DFT results

* cubic Mg₃Co₄Si₄ (I4̄3m), substitutional cadmium on the magnesium site (CdMg), 1 in every 12 substituted: MS-B86bl (remark: doubtful: it includes the strain energy of another functional's geometry) substitutional energy 0.82 eV
* rhombohedral LaYPS (R3m): HSEsol+SOC calculated electronic band gap 0.00 eV
* Na3FeF6 (P21/c), neutral H interstitial, 40-atom cell, from the pure elements: PBEsol defect formation enthalpy ΔHf 0.39 eV
* Fe6SiGe2 (P-62m), (10-10) surface, 5.6 Å film: PBEsol work function 4.75 eV
* Y2Sc4AlIn3N10 (C2): LDA (remark: doubtful) electron band mass 0.56 m_e
* orthorhombic TaPt₃ (Pmmn): N12 density of states N(E) averaged over approximately EF ± 0.4 eV 0.537 states/eV per atom
* (010)-oriented monoclinic Sc₃GeTe₂ surface (C2/c), film thickness 18.1 Å: r2SCAN+SOC work function 3.58 eV
* Hf3TiBi2P2 (P3m1), (11-20) surface, 7.5 Å film: GAM work function 3.97 eV
* Co4Pd (R-3m): PBEsol density of states N(E) averaged over approximately EF ± 0.2 eV 0.951 states/eV per atom, near-EF spin polarization -65.34 %, highest spin moment of any atom 1.777 Bohr magnetons
* orthorhombic CsRb₃OBr₂ (Immm): r2SCAN heat of formation -1.65 eV/atom
* Ir2RhCo3 (P3m1), (11-20) surface, 5.3 Å film: MACE-MPA-0 (machine-learned potential) E_surf 2.42 J/m²
* orthorhombic In₄Al₃As₄Sb₃ (Imm2), neutral vacancy on the arsenic sublattice (VAs) (site 4 of 4), relative to the pure elements, supercell of 28 atoms: PBEsol+D3 (remark: doubtful: it includes the strain energy of another functional's geometry) defect formation enthalpy ΔHf 2.63 eV
* (112̄0)-oriented hexagonal yttrium fluoroselenide surface (P6₃/mmc), film thickness 3.9 Å: HISS (remark: doubtful: it includes the strain energy of another functional's geometry) E_surf 0.30 J/m²
* tetragonal TiPt₆Sn (P4/mmm), neutral titanium-on-tin antisite (TiSn), 32-atom simulation cell: r2SCAN average outward movement of the atoms coordinating the defect site -0.062 Å, greatest distance moved by any host atom 0.064 Å
* triclinic MoFe₂Co₂ (P1̄): r2SCAN K0 199 GPa
* trigonal InSiTe₃ (P3̄1m), substitutional iron on the indium site (FeIn), 1 in every 6 substituted: LDA+SOC (remark: doubtful: the moment doesn't fit the electron count, so bands are partly filled on this k-mesh) total magnetic moment per cell 3.445 Bohr magnetons, highest spin moment of any atom 2.957 Bohr magnetons, largest magnitude of the atomic orbital moment μL 0.158 Bohr magnetons
* trigonal Mg₂Ga (P31m), neutral magnesium-on-gallium antisite (MgGa) (site 2 of 2), 54-atom simulation cell: HSE06 (remark: doubtful: the cells may differ in a second way, such as a distortion that only some of them made, so their differences needn't come from the stated change) density of states N(E) averaged over approximately EF ± 0.4 eV 0.280 states/eV per atom
* tetragonal SrPdAgGe₂ (I4̄m2), substitutional gallium on the germanium site (GaGe), 1 in every 10 substituted: PBEsol substitutional energy 0.06 eV
* Hg2SiGeS2 (Pc): HSE06 (remark: doubtful: it includes the strain energy of another functional's geometry) formation energy referenced to the Pmn21 phases of HgGeS and HgSiS -0.279 meV/atom
* hexagonal BaZnGa (P6̄m2): PBEsol density of states N(E) averaged over approximately EF ± 0.4 eV 0.851 states/eV per atom
* (010)-oriented monoclinic Ga₄AlAs₅ surface (Cm), film thickness 6.0 Å: r2SCAN (remark: doubtful) calculated lowest direct bandgap 0.895 eV; vs measured: Al0.2Ga0.8As (alloy, F-43m): band gap = 1.76 eV (film, low temperature, -400 mV bias, photocurrent onset)
* monoclinic SrCaAg (C2/m): r2SCAN calculated electronic band gap 0.00 eV
* (112̄0)-oriented trigonal SrSbAsO₆ surface (P312), film thickness 7.7 Å: HSEsol VBM depth below vacuum 8.30 eV
* D019 Ti₃In: optPBE-vdW density of states N(E) averaged over approximately EF ± 0.4 eV 1.321 states/eV per atom